First-principles data

We ran r²SCAN on NaGeTaO5 (space group C2/c) and found that its ρ is 5.77 g cm⁻³ and its E_coh per atom is 5.89 eV atom⁻¹.
We ran r2SCAN+rVV10 on a (11-21)-oriented Zn3MnS4 surface (space group P3m1) (remark: may be polar) and found that its E_surf is 0.9 J m-2.
We ran r²SCAN on the (213) surface of Ag2MnGeS4 (space group I-4) (remark: may be polar) and found that its E_surf is 0.6 J m-2.
We ran diffusion Monte Carlo on cohesion (with LDA's fixed nodes) on RbSrBO3 (space group P63/mmc) and found that its atomisation energy per atom calculated with diffusion QMC is 5.488 eV atom⁻¹.